DFT results

a-InGaZnO (In:Ga:Zn = 2:2:1), In atom (bonded to 5 O; 3.12 Å from the defect) at interstitial H (charge -1; as H on metal; nearest metals In at 1.7 Å, In at 3.1 Å, In at 3.2 Å, Ga at 3.4 Å and Ga at 3.5 Å); r²SCAN (remark: such values missed their lab check, which had only other elements; a learned potential made the glass; usually not the lowest form at this charge; includes a lasting rearrangement of the glass); C_Q(¹¹⁵In) -246 MHz; η (EFG) 0.56
amorphous In-Ga oxide (In:Ga = 3:1), In atom (bonded to 5 O; to 6 O without the defect; 2.56 Å from the defect) at interstitial H (charge -1; as a hydroxyl; nearest metals In at 2.6 Å, In at 2.6 Å, In at 2.6 Å, In at 2.8 Å and In at 3.1 Å); r²SCAN (remark: such values missed their lab check, which had only other elements; a learned potential made the glass; it may ionize in a larger cell; metals trap two of the electrons, and in HSE06 such forms are almost never as stable as charge +1; includes a lasting rearrangement of the glass); C_Q(¹¹⁵In) -221 MHz; η (EFG) 0.54
low-density amorphous InGaZnO4 (5.53 g/cm³), In atom (neighbours O at 2.09, 2.12, 2.12, 2.21 and 2.51 Å; nearest metal Ga at 3.13 Å; 2.74 Å from the defect) at interstitial H (charge +1; as a hydroxyl; nearest metals Zn at 2.5 Å, In at 2.6 Å, In at 2.6 Å, In at 2.7 Å and Ga at 2.9 Å); r²SCAN (remark: such values missed their lab check, which had only other elements; a learned potential made the glass; the sign means little, as η is near 1); C_Q(¹¹⁵In) -244 MHz; η (EFG) 0.94
a-InGaZnO (In:Ga:Zn = 3:1:2), In atom (bonded to 6 O; 3.28 Å from the defect) at an O vacancy (charge +2; the missing O was bonded to 2 In and 1 Ga; nearest metals In at 2.2 Å, In at 2.5 Å, Ga at 3.0 Å, Ga at 3.1 Å and In at 3.3 Å); LAK on r²SCAN geometries (remark: such values missed their lab check, which had only other elements; a learned potential made the glass; includes a lasting rearrangement of the glass); C_Q(¹¹⁵In) 250 MHz
a-InGaZnO (In:Ga:Zn = 2:1:1), In atom (bonded to 6 O; 3.80 Å from the defect) at interstitial H (charge +1; as a hydroxyl; nearest metals Zn at 2.5 Å, In at 2.7 Å, In at 2.8 Å, In at 3.2 Å and In at 3.2 Å); LAK on r²SCAN geometries (remark: such values missed their lab check, which had only other elements; a learned potential made the glass); C_Q(¹¹⁵In) -240 MHz
amorphous In-Ga-Zn oxide (In:Ga:Zn = 1:4:1), In atom (bonded to 5 O; 3.28 Å from the defect) at interstitial H (charge -1; as H on metal; nearest metals Ga at 1.6 Å, Ga at 1.7 Å, Ga at 2.9 Å, Ga at 3.1 Å and Ga at 3.2 Å); r²SCAN (remark: such values missed their lab check, which had only other elements; a learned potential made the glass; usually not the lowest form at this charge); C_Q(¹¹⁵In) -223 MHz; η (EFG) 0.34
a-InGaZnO (In:Ga:Zn = 3:1:1), In atom (bonded to 6 O; 3.81 Å from the defect) at an O vacancy (charge 0; the missing O was bonded to 3 In; nearest metals In at 1.9 Å, In at 1.9 Å, In at 2.0 Å, Ga at 3.5 Å and In at 3.8 Å); HSE06 on r²SCAN geometries (remark: such values missed their lab check, which had only other elements; a learned potential made the glass); C_Q(¹¹⁵In) -148 MHz
amorphous indium gallium oxide with an atomic In:Ga ratio of 2:1, In atom (bonded to 6 O at 2.08 to 2.27 Å), sample 1, generated by quenching, no defect introduced; LAK on r²SCAN geometries (remark: such values missed their lab check, which had only other elements; a learned potential made the glass; the sign means little, as η is near 1); C_Q(¹¹⁵In) -185 MHz
a-InGaZnO (In:Ga:Zn = 4:2:3), In atom (with a share of the trapped electrons; neighbours O at 2.09, 2.21, 2.23, 2.35 and 2.44 Å; nearest metal In at 2.84 Å; 2.16 Å from the defect) at an O vacancy (charge 0; the missing O was bonded to 2 In and 2 Zn; nearest metals In at 1.7 Å, In at 2.2 Å, Zn at 2.2 Å, Zn at 2.6 Å and In at 3.4 Å); LAK on r²SCAN geometries (remark: such values missed their lab check, which had only other elements; a learned potential made the glass); C_Q(¹¹⁵In) -226 MHz; η (EFG) 0.80
a-InGaZnO (In:Ga:Zn = 5:1:6), In atom (bonded to 6 O; to 5 O without the defect; 3.96 Å from the defect) at an O vacancy holding one H (charge +1; as H on metal; the missing O was bonded to 1 In and 3 Zn; nearest metals Zn at 1.8 Å, In at 2.1 Å, Zn at 2.4 Å, Zn at 2.4 Å and In at 3.6 Å); r²SCAN (remark: such values missed their lab check, which had only other elements; a learned potential made the glass); C_Q(¹¹⁵In) -183 MHz; η (EFG) 0.49
amorphous form of In2O3, In atom (bonded to 6 O; 2.81 Å from the defect) at an O vacancy (charge +2; the missing O was bonded to 4 In; nearest metals In at 1.9 Å, In at 2.3 Å, In at 2.6 Å, In at 2.8 Å and In at 3.0 Å); LAK on r²SCAN geometries (remark: such values missed their lab check, which had only other elements; a learned potential made the glass); C_Q(¹¹⁵In) -192 MHz
amorphous In-Ga-Zn oxide (In:Ga:Zn = 1:1:2), In atom (bonded to 6 O at 2.12 to 2.28 Å), defect-free, quenched sample 2; r²SCAN (remark: such values missed their lab check, which had only other elements; a learned potential made the glass; the sign means little, as η is near 1); C_Q(¹¹⁵In) 135 MHz; η (EFG) 1
amorphous indium gallium oxide with an atomic In:Ga ratio of 1:1, In atom (bonded to 5 O; 3.98 Å from the defect) at an O vacancy holding one H (charge -1; as H on metal; the missing O was bonded to 3 In and 1 Ga; nearest metals Ga at 1.7 Å, In at 1.8 Å, In at 2.5 Å, Ga at 3.6 Å and Ga at 3.7 Å); HSE06 on r²SCAN geometries (remark: such values missed their lab check, which had only other elements; a learned potential made the glass; metals trap two of the electrons, and in HSE06 such forms are almost never as stable as charge +1); C_Q(¹¹⁵In) -399 MHz
amorphous In-Ga-Zn oxide (In:Ga:Zn = 2:3:1), In atom (bonded to 6 O at 2.08 to 2.40 Å), defect-free, quenched sample 1; LAK on r²SCAN geometries (remark: such values missed their lab check, which had only other elements; a learned potential made the glass); C_Q(¹¹⁵In) 329 MHz
a-InGaZnO (In:Ga:Zn = 5:1:3), In atom (bonded to 5 O at 2.07 to 2.17 Å) (the higher in coupling of 2 such), sample 4, generated by quenching, no defect introduced; HSE06 on r²SCAN geometries (remark: such values missed their lab check, which had only other elements; a learned potential made the glass); C_Q(¹¹⁵In) 284 MHz
amorphous indium zinc oxide with an atomic In:Zn ratio of 1:3, In atom (bonded to 5 O at 2.07 to 2.39 Å), sample 2, generated by quenching, no defect introduced; r²SCAN (remark: such values missed their lab check, which had only other elements; a learned potential made the glass); C_Q(¹¹⁵In) 302 MHz; η (EFG) 0.21